Simulation summary

When ZrTe2S6 (space group C2/m) is calculated with r2SCAN + spin-orbit coupling, the valence spin splitting is 0.00 meV, the valence spin splitting coefficient α is 0.00 eV Å, the conduction spin splitting is 0.00 meV and the conduction spin splitting coefficient α is 0.00 eV Å.